First-principles data

1. Al₂HgInZn₂ (space group P4mm): rev-vdW-DF2 (remark: doubtful: it includes the strain energy of another functional's geometry) ZnInAl–ZnHgAl mixing energy (P4/nmm endmembers as reference) -3.999 meV/atom
2. Al₄HgIn₃Zn₄ (space group I4mm): DFT-r2SCAN ZnInAl–ZnHgAl mixing energy (P4/nmm endmembers as reference) 0.997 meV/atom